Calculated properties

Formula & System & Method & Remark & BE(O 1s) relative to E$_{vac}$ of the surface prior to adsorption (single-line experimental calibration) [eV] & O 1s core-level shift with respect to the substrate line [eV] \\
\hline
hydroxylated α-Al2O3(0001), with 15.3 bridging OH per nm² & O atom (in C6H14AlO2; bonded to C and Al; accepting an H bond from O; one of 2 alike) of the adsorbed product of the step O-H* + Al(OiPr)3 → O-Al(OiPr)2* + iPrOH, coverage 0.73 per nm² & HSE06 ΔSCF on r²SCAN+rVV10 geometries & its lab check passed, but had no case like this; the product may have lower forms & 534.69 & 0.54 \\
non-crystalline HfO$_2$ carrying 6.7 fluorine atoms per nm² of surface & surface O atom (bonded to 3 Hf, and to C of the adsorbate; 3.0 Å below the adsorbate-free surface's top heavy atom) beside intact adsorbed hexafluoroacetylacetone (enol), at a coverage of 0.84/nm² & PBEsol ΔSCF on r²SCAN+rVV10 geometries & its lab check passed, but had no case like this; one small patch, and a learned potential made the glass; the surface is metastable, as it has a lower form; a bond of the surface opens & 537.45 & 1.67 \\
(101) surface of α-cristobalite SiO$_2$ with a single-silanol density of 4.9 nm⁻² & surface O atom (bonded to H and Si, and to V of the adsorbate; level with the adsorbate-free surface's top heavy atom) beside the adsorbed product of the step O-VO(OiPr)2* + H → O-VO(OiPr)(OCMe2)* + H2 (earlier: VO(OiPr)3 binds at O-H and loses OiPr as iPrOH), at a coverage of 0.61/nm² & HSE06 ΔSCF on r²SCAN+rVV10 geometries & its lab check passed, but had no case like this; the product may have lower forms & 539.11 & 1.16 \\
hydroxylated m-ZrO$_2$(-111) at a bridging OH coverage of 4.5 nm⁻² & surface O atom (bonded to H and Zr, and to C of the adsorbate; 0.8 Å above the adsorbate-free surface's top heavy atom) beside intact adsorbed MeCHO, at a coverage of 0.75/nm² & HSE06 ΔSCF on r²SCAN+rVV10 geometries & its lab check passed, but had no case like this; a bond of the surface opens & 537.79 & 3.16 \\
pristine (10-10)-oriented slab of wurtzite-phase ZnO & O atom (in C9H21O3Ti; bonded to C and Ti) of the adsorbed product of the step Ti(OiPr)4 → Ti(OiPr)3* + OiPr*, at a coverage of 0.75/nm² & HSE06 ΔSCF on r²SCAN+rVV10 geometries & its lab check passed, but had no case like this; the product may have lower forms & 537.15 & 1.77 \\
pristine anatase TiO$_2$(101) & surface O atom (bonded to 2 Ti, and to Cl of the adsorbate; 0.1 Å above the adsorbate-free surface's top heavy atom) beside reacted ClF3 (split into ClF2 (on O) and F (on Ti)), at a coverage of 0.86/nm² & PBEsol ΔSCF on r²SCAN+rVV10 geometries & its lab check passed, but had no case like this; other products may be lower & 536.56 & 0.89 \\